Relaxed structures from a DFT study of the gas-phase abstraction Zn(C2H5)2 + O → Zn(C2H4)(C2H5) + OH

They can include metastable forms and fragments. Learned potentials proposed many of the starting structures.

The products' complex (4 C, 10 H, 1 O and 1 Zn atoms, triplet), relaxed in ωB97X-D3(BJ):
16
pbc="F F F"
Zn 0.272 -0.609 1.204
C -0.051 1.591 -0.013
H 0.177 2.102 0.93
H -1.106 1.522 -0.299
C 1.015 1.477 -1.049
H 1.153 2.448 -1.568
H 1.982 1.213 -0.594
H 0.76 0.733 -1.82
C -1.362 -1.545 0.635
H -2.234 -0.961 0.97
H -1.387 -2.539 1.11
C -1.221 -1.599 -0.831
H 2.35 -0.604 2.367
H -1.579 -0.783 -1.465
H -0.668 -2.41 -1.315
O 1.899 -0.036 1.736

The reactants' complex (4 C, 10 H, 1 O and 1 Zn atoms, triplet), relaxed in ωB97X-D3(BJ):
16
pbc="F F F"
Zn 1.111 -0.687 0.462
C -1.339 -0.142 0.574
H -1.506 -0.659 -0.379
H -1.225 0.947 0.513
C -1.779 -0.789 1.842
H -1.393 -1.819 1.927
H -1.457 -0.223 2.729
H -2.885 -0.859 1.876
C 1.778 0.682 -0.755
H 2.824 0.432 -1.009
H 1.827 1.634 -0.199
C 0.954 0.861 -2.037
H 0.919 -0.064 -2.636
H 1.368 1.651 -2.687
H -0.09 1.142 -1.819
O 0.892 -2.107 1.598
